Simulation summary

According to GFN1-xTB (tight binding), Be4SeTe3 (space group P-4m2) (at 4 GPa) (remark: without LO-TO splitting) has a highest-frequency Γ mode without LO–TO splitting of 702 cm^-1.
According to PBEsol, Hf2ScN (space group P63/mmc, #194) (-1.2% axial strain in the [11-20] direction) (remark: without LO-TO splitting) has a highest-frequency Γ mode without LO–TO splitting of 509 cm^-1.